When the cation-ordered rock-salt Li3NbO4 (110) surface (top layer Li2O2, then Li2Nb, from the bulk band edges) is calculated with HSE06, the VBM depth below vacuum is 7.27 eV.
We ran HSE06 on a (100) slab of silver copper tantalum telluride (Ag2CuTaTe4) [P-42m] (top layer half a layer of Ag, then 2 Te, from the bulk band edges) and found that its VBM depth below vacuum is 4.54 eV.
We ran HSE06 on a (101) slab of barium thulium sulfide (BaTm2S4) [Pnma] (top layer S, then Tm, from the bulk band edges) (remark: 4f levels left out) and found that its VBM depth below vacuum is 6.39 eV.
When the Er2Si2O7 (010) surface [C2/m] (top layer Er, then 2 O, from the bulk band edges) is calculated with r2SCAN (remark: 4f levels left out), the VBM depth below vacuum is 5.70 eV.